First-principles data

With r2SCAN+rVV10, we obtain for BaRuCl6 (barium ruthenium chloride) [C2/c, monoclinic] (at T = 300 K) a lattice thermal conductivity along the a axis of 1.1 W/(m·K), a lattice contribution to the b-axis thermal conductivity of 0.79 W/(m·K) and a κ_L along c of 0.99 W/(m·K).

Calculations on LaCuSe2 [P21/c] (at 300 K) with r2SCAN yield a lattice thermal conductivity along the a axis of 1.2 W/(m·K), a lattice contribution to the b-axis thermal conductivity of 1.4 W/(m·K) and a κ_L along c of 1.2 W/(m·K).

With r2SCAN+U, we obtain for CeCr(BO3)2 [R-3, rhombohedral] (at T = 300 K) a lattice component of thermal conductivity (κ_l) of 6.8 W/(m·K), a lattice thermal conductivity κ_pure of isotopically pure material of 6.8 W/(m·K), a lattice thermal conductivity including grain-boundary scattering (100 nm grains) of 4.6 W/(m·K), a thermal diffusivity of the lattice of 2.8 mm²/s, an isochoric heat capacity Cv of 2.41 MJ/(m³ K) and an anharmonic linewidth/frequency (heat-capacity-weighted, %) of 1.7.

Calculations on Sr2MnS3 [Pnma] (at 600 K) with r2SCAN yield a lattice thermal conductivity along the a axis of 1.1 W/(m·K), a lattice contribution to the b-axis thermal conductivity of 1.5 W/(m·K) and a κ_L along c of 0.80 W/(m·K).

Calculations on sarcopside-type iron(II) orthophosphate (at T = 600 K) with r2SCAN+U yield a lattice component of thermal conductivity (κ_l) of 2.5 W/(m·K), a lattice thermal conductivity κ_pure of isotopically pure material of 2.5 W/(m·K), a lattice thermal conductivity including grain-boundary scattering (100 nm grains) of 2.1 W/(m·K), a thermal diffusivity of the lattice of 0.79 mm²/s, an isochoric heat capacity Cv of 3.12 MJ/(m³ K) and an anharmonic linewidth/frequency (heat-capacity-weighted, %) of 4.9.

With r2SCAN, we obtain for beta-copper tetraborate (at T = 300 K) a lattice component of thermal conductivity (κ_l) of 30 W/(m·K), a lattice thermal conductivity κ_pure of isotopically pure material of 31 W/(m·K), a lattice thermal conductivity including grain-boundary scattering (100 nm grains) of 14 W/(m·K), a thermal diffusivity of the lattice of 11 mm²/s, an isochoric heat capacity Cv of 2.77 MJ/(m³ K) and an anharmonic linewidth/frequency (heat-capacity-weighted, %) of 0.56.

Calculations on Sr3P6O6N8 [P-3, trigonal] (at T = 300 K) with r2SCAN yield a lattice component of thermal conductivity (κ_l) of 3.2 W/(m·K), a lattice thermal conductivity κ_pure of isotopically pure material of 3.2 W/(m·K), a lattice thermal conductivity including grain-boundary scattering (100 nm grains) of 2.5 W/(m·K), a thermal diffusivity of the lattice of 1.5 mm²/s, an isochoric heat capacity Cv of 2.10 MJ/(m³ K) and an anharmonic linewidth/frequency (heat-capacity-weighted, %) of 1.6.

With r2SCAN+rVV10, we obtain for AuSbSe [Cm, monoclinic] (at T = 300 K) (remark: metallic, and in good metals electrons carry most of the heat; the lattice part leaves out scattering by electrons, so may be too high) a lattice thermal conductivity along the a axis of 1.9 W/(m·K), a lattice contribution to the b-axis thermal conductivity of 8.6 W/(m·K) and a κ_L along c of 4.0 W/(m·K).